Q: What does PBEsol on r2SCAN geometries give for one impact of a neutral 15 eV Ar atom on a-Si<sub>3</sub>N<sub>4</sub> with F and NH (rearranged structure) (incident along the normal, aimed at a point 0.1 Å from the middle of the widest gap between the top atoms, on a line that passes 0.24 Å from H 1.7 Å below the top and 0.37 Å from N 2.5 Å below the top, slab at 0 K, at the moment of the greatest force on the projectile) (remark: not checked against measurements; one trajectory, not a mean; a learned potential made the glass)?
A: The potential energy (relative to the slab at rest and the projectile far away) is 4.94 eV.

Q: What does RPBE on r2SCAN geometries give for one impact of a neutral 25 eV Ar atom on hydroxylated m-HfO<sub>2</sub> (-111) bearing 2.3 on-top and 2.3 bridge-bonded OH/nm², after replacement of OH by Cl at 4.6/nm² (incident along the normal, aimed at a point 0.1 Å from the highest Hf atom, on a line that passes 1.97 Å from Cl 1.2 Å above the top and 0.10 Å from Hf 0.3 Å below the top, slab at 0 K, at the moment of the greatest force on the projectile) (remark: not checked against measurements; one trajectory, not a mean)?
A: The potential energy (relative to the slab at rest and the projectile far away) is 19.31 eV.

Task: estimate the r2SCAN+rVV10 on r2SCAN geometries result for one impact of a neutral 15 eV Ar atom on GaN(0001) with three Cl for every four top Ga atoms (incident along the normal, aimed at a point 0.1 Å from the highest Ga atom, on a line that passes 1.78 Å from Cl 1.8 Å above the top and 1.85 Å from Cl 1.8 Å above the top, slab at 0 K, at the moment of the greatest force on the projectile) (remark: not checked against measurements; one trajectory, not a mean).
Answer: potential energy (relative to the slab at rest and the projectile far away) 5.54 eV

Task: estimate the RPBE on r2SCAN geometries result for one impact of a neutral 25 eV Ar atom on H-terminated Si<sub>0.5</sub>Ge<sub>0.5</sub>(100)-(2×1) (one H per dimer atom) (incident along the normal, aimed at a point 0.1 Å from the highest Si atom, on a line that passes 0.50 Å from H 1.4 Å above the top and 0.10 Å from Si at the top, slab at 0 K, at the moment of the greatest force on the projectile) (remark: not checked against measurements; one trajectory, not a mean).
Answer: potential energy (relative to the slab at rest and the projectile far away) 11.89 eV